Simulation summary

MS2 predicts that a two-dimensional crystal of Mo3S4Se2 (remark: doubtful) has an E_vac − E_VBM of 5.59 eV.